DFT results

When Zr2AlC MAX phase is calculated with r2SCAN+rVV10 (remark: doubtful: it includes the strain energy of another functional's geometry), the formation energy is -0.8 eV per atom.